Computed values

Formula; Case; Functional; Remark; E_t − E_v (+3/0), 4H-SiC [eV]
a Si vacancy with added H near the interface of SiO2 on the polar faces of 4H-SiC; 0.7 Å into the 4H-SiC from interface 1, the Si face, (0001), of 4H-SiC against SiO2; TASK; "one site in one model; the passivant doesn't stay bonded at the defect; the defect moves or rebonds away from this site; includes a wider rearrangement of the stack; its depth differs with its charge; the same calculation in HSE06 missed its lab check"; 0.42